Calculated properties

Formula; Case; Method; Remark; Oxygen K-edge XAS onset (0.25 Mb cross-section threshold) [eV]; Intensity-weighted mean energy of the O K-edge absorption (528–548 eV) [eV]; O K-edge NEXAFS peak position (1st of 3) [eV]; O K-edge absorption peak energy (2nd of 3 peaks) [eV]; O K-edge XANES peak position (peak 3 of 3) [eV]
amorphous InGaZnO4; "O atom (neighbours Zn at 1.91 Å (which has 4 O), Zn at 2.06 Å (5 O), In at 2.15 Å (5 O), In at 2.35 Å (6 O); 1.79 Å from the defect) at an O vacancy (charge +2; the missing O was bonded to 1 In, 1 Ga and 1 Zn; nearest metals In at 2.1 Å, Ga at 2.3 Å, Zn at 2.4 Å, In at 3.0 Å and In at 3.4 Å), 1 eV broadening, energy scale calibrated to ZnO's measured peak"; LAK with a full core hole on r2SCAN geometries; "such values missed their lab check; a learned potential made the glass"; 531.47; 538.12; 533.7; 537.4; 542.0